Computed values

When the reaction O-H* + SiHCl3 → O-SiHCl2* + HCl (first ligand exchange) on non-crystalline SiO2 with 4.1 surface OH per nm² (1.45 nm² supercell) is calculated with transition-state theory on HSE06-D3(BJ)//r2SCAN+rVV10 (remark: r2SCAN+rVV10 missed its lab check on barriers; one patch of a glass that a learned potential made), the lg(k/s⁻¹), adsorbed state → TS, at 300 °C is 2.2 and the lg(k/s⁻¹), adsorbed state → TS, at 400 °C is 3.6.
When the reaction SnH3* → SnH* + H2(g) (elimination from an adsorbed fragment; the group's H leaves with one of its own H atoms) at the two atoms of one dimer (Si-SnH3 and Si-H) on otherwise H-covered Si(001) with a (2×1) reconstruction (2.36 nm² supercell) is calculated with transition-state theory on r2SCAN+rVV10 (remark: not checked against measurements; a higher saddle may lie on the way; a lower path may exist; the surface rearranged as it relaxed), the common logarithm of the reaction rate constant over the barrier (s⁻¹) at T = 400 °C is 3.3, the common logarithm of the reaction rate constant over the barrier (s⁻¹) at T = 600 °C is 5.5, the common logarithm of the reaction rate constant over the barrier (s⁻¹) at T = 800 °C is 6.9 and the common logarithm of the reaction rate constant over the barrier (s⁻¹) at T = 1000 °C is 7.8.
We ran transition-state theory on RPBE//r2SCAN+rVV10 on the reaction SiH3* → SiH2* + H* (decomposition of an adsorbed fragment; the group's H moves to a surface Ge atom that is three or more bonds from its site, and its Si atom bonds to a surface Ge atom that is two bonds from its site) at the two atoms of one dimer (Ge-SiH3 and Ge-H) on otherwise clean Si(001)-(2×1) with all first-layer atoms being Ge (2.36 nm² supercell) (remark: r2SCAN+rVV10 missed its lab check on barriers; a state with two lone dangling bonds may have a lower, spin-polarized form) and found that its common logarithm of the reaction rate constant over the barrier (s⁻¹) at T = 400 °C is -0.1, its common logarithm of the reaction rate constant over the barrier (s⁻¹) at T = 600 °C is 2.6, its common logarithm of the reaction rate constant over the barrier (s⁻¹) at T = 800 °C is 4.3 and its common logarithm of the reaction rate constant over the barrier (s⁻¹) at T = 1000 °C is 5.5.
We ran transition-state theory on r2SCAN+rVV10 on the reaction N-SiCl3* + NH3 → N-SiCl2(NH2)* + HCl (co-reactant's ligand exchange; following N-H* + SiCl4 → N-SiCl3* + HCl; the grafted Si is bonded to one NH of the surface) on β-Si3N4(0001) with 6.0 NH2 and 6.0 NH per nm² (1.50 nm² cell) (remark: this method missed its lab check on barriers; the products lie above the transition state) and found that its lg(k/s⁻¹), adsorbed state → TS, at 300 °C is 9.7 and its lg(k/s⁻¹), adsorbed state → TS, at 400 °C is 10.2.
We ran transition-state theory on HSE06-D3(BJ)//r2SCAN+rVV10 on the reaction B (adatom) + Si (top layer) → B (top layer) + Si (adatom) (an adatom's exchange into the top layer) on Si0.5Ge0.5 (001) 2x1, clean, fully strained to Si, in-plane strain −2.0% (2.36 nm² supercell) (remark: not checked against measurements; its electronic state is in doubt; one random arrangement of the alloy) and found that its common logarithm of the reaction rate constant over the barrier (s⁻¹) at T = 400 °C is 7.5, its common logarithm of the reaction rate constant over the barrier (s⁻¹) at T = 600 °C is 8.8, its common logarithm of the reaction rate constant over the barrier (s⁻¹) at T = 800 °C is 9.7 and its common logarithm of the reaction rate constant over the barrier (s⁻¹) at T = 1000 °C is 10.3.
We ran transition-state theory on r2SCAN+rVV10 on the ligand transfer F* + AlCl(CH3)2 → Cl* + AlF(CH3)2, which hands Cl to a top Zn atom (originally bonded to 5 F) on ZnF2 (110) surface (1.65 nm² supercell) (remark: this method missed its lab check on barriers; a higher saddle may lie on the way; a lower path may exist; the products lie above the transition state) and found that its log10 of the rate coefficient in s⁻¹ for crossing the activation barrier from the adsorbed state, 150 °C is 7.8, its log10 of the rate coefficient in s⁻¹ for crossing the activation barrier from the adsorbed state, 250 °C is 8.6 and its log10 of the rate coefficient in s⁻¹ for crossing the activation barrier from the adsorbed state, 350 °C is 9.2.
We ran transition-state theory on HSE06-D3(BJ)//r2SCAN+rVV10 with a ωB97M-V cluster correction on the reaction CH3* + H* → CH4(g) (recombinative desorption) at two bonded surface atoms (Ge-CH3 and Ge-H) on Ge(110) surface with all other surface sites capped by H (1.36 nm² supercell) (remark: r2SCAN+rVV10 missed its lab check on barriers; a higher saddle may lie on the way; the surface rearranged as it relaxed) and found that its common logarithm of the reaction rate constant over the barrier (s⁻¹) at T = 300 °C is -11.1, its common logarithm of the reaction rate constant over the barrier (s⁻¹) at T = 400 °C is -7.5 and its common logarithm of the reaction rate constant over the barrier (s⁻¹) at T = 500 °C is -4.8.
When the reaction CH3* + H* → CH4(g) (recombinative desorption) at two bonded surface atoms (Ga-CH3 and N-H) on otherwise clean (10-10)-oriented GaN surface (1.32 nm² supercell) is calculated with transition-state theory on HSE06-D3(BJ)//r2SCAN+rVV10 (remark: r2SCAN+rVV10 missed its lab check on barriers), the common logarithm of the reaction rate constant over the barrier (s⁻¹) at T = 700 °C is 0.7, the common logarithm of the reaction rate constant over the barrier (s⁻¹) at T = 900 °C is 2.8 and the common logarithm of the reaction rate constant over the barrier (s⁻¹) at T = 1100 °C is 4.3.
When the reaction PH3(g) → PH2* + H* (dissociative adsorption) at the two atoms of one dimer (bare Si and bare Si) on clean Si(001)-2×1, with one C atom just under the site (2.36 nm² cell) is calculated with transition-state theory on r2SCAN+rVV10 (remark: this method missed its lab check on barriers; the adsorbed state is at another site), the lg(k/s⁻¹), adsorbed state → TS, at 400 °C is 7.5, the lg(k/s⁻¹), adsorbed state → TS, at 600 °C is 8.6, the lg(k/s⁻¹), adsorbed state → TS, at 800 °C is 9.2 and the lg(k/s⁻¹), adsorbed state → TS, at 1000 °C is 9.7.
When the reaction N2H4 → NHNH2* + H* (dissociative adsorption) on pristine Mo(110) surface (1.12 nm² supercell) is calculated with transition-state theory on rev-vdW-DF2//r2SCAN+rVV10 (remark: r2SCAN+rVV10 missed its lab check on barriers), the lg(k/s⁻¹), adsorbed state → TS, at 100 °C is 7.2, the lg(k/s⁻¹), adsorbed state → TS, at 200 °C is 8.4, the lg(k/s⁻¹), adsorbed state → TS, at 300 °C is 9.1 and the lg(k/s⁻¹), adsorbed state → TS, at 400 °C is 9.7.
We ran transition-state theory on HSE06-D3(BJ)//r2SCAN+rVV10 on the ligand transfer F* + Al(CH3)3 → CH3* + AlF(CH3)2, which hands CH3 to a top Zr atom (originally bonded to 6 F) on β-ZrF4(100) (1.54 nm² cell) (remark: r2SCAN+rVV10 missed its lab check on barriers; a higher saddle may lie on the way; a lower path may exist; the products lie above the transition state) and found that its log10 of the rate coefficient in s⁻¹ for crossing the activation barrier from the adsorbed state, 150 °C is 11.2, its log10 of the rate coefficient in s⁻¹ for crossing the activation barrier from the adsorbed state, 250 °C is 11.6 and its log10 of the rate coefficient in s⁻¹ for crossing the activation barrier from the adsorbed state, 350 °C is 11.9.